Computed values

Formula & Symmetry & Theory & Energy above hull [meV/atom] & Cohesive energy [eV/atom] & Density [g/cm³] \\
\hline
Ag₄F₇Li & P1, no. 1 & r2SCAN meta-GGA & 19 & 3.17 & 6.01 \\